First-principles data

HSE predicts that Ta5W4Pd(101) (space group P4/mmm) (12.7 Å thick film) has a work function φ of 3.91 eV.
GGA-PBEsol predicts that Sr2CaIr(010) (space group Pnma) (9.7 Å thick film) (remark: doubtful: the k-mesh, or the interpolation on it, may be too coarse) has a work function φ of 2.60 eV.
TASK gives a (100) film of IrCu (about 11 Å thick ({111} on the underlying cubic axes), with Al for the outermost Cu) a work function φ of 4.86 eV.
HSE gives Ti2Ir3Sn2(11-20) (space group R3m) (6.6 Å thick film) a work function φ of 4.34 eV.
HSE gives TiCoAl(10-10) (space group P63/mmc) (10.8 Å thick film) a work function φ of 3.39 eV.
optB88-vdW gives a (110) film of ScAuAg (about 7 Å thick, with Cd for the outermost Ag) a work function φ of 4.44 eV.
r²SCAN gives Ga3NAsSb(100) (space group Imm2) (7.5 Å thick film) a work function φ of 4.55 eV.
GGA-PBEsol predicts that CaIr2RhAl4(10-10) (space group R-3m) (6.1 Å thick film) has a work function φ of 3.12 eV.
GGA-PBEsol predicts that the (100) surface of Nb2Au (space group P4/nmm) (8.4 Å film) has a work function φ of 3.84 eV.
rev-vdW-DF2 gives the (110) surface of IrRhZnGa (space group F-43m) (4.2 Å film) a work function φ of 5.11 eV.
HSE gives ZrRuRhGa(110) (space group F-43m) (11.0 Å thick film) a work function φ of 4.02 eV.
DFT-LDA gives SrBe2PAs(100) (space group I4mm) (5.6 Å thick film) (remark: doubtful: the cells may differ in a second way, such as a distortion that only some of them made, so their differences needn't come from the stated change) a work function φ of 4.14 eV.
r²SCAN predicts that Sn2SiGe2(100) (space group C2/m) (9.4 Å thick film) has a work function φ of 4.26 eV.
GGA-PBEsol gives the (11-20) surface of Ta2WMoC4 (space group P3m1) (7.4 Å film) a work function φ of 4.30 eV.
GGA-PBEsol predicts that Zr5RuCo4(110) (space group P4/mmm) (6.7 Å thick film) has a work function φ of 4.03 eV.
r²SCAN gives Co3Pd2Ni3(11-20) (space group R3m) (6.4 Å thick film) a work function φ of 4.46 eV.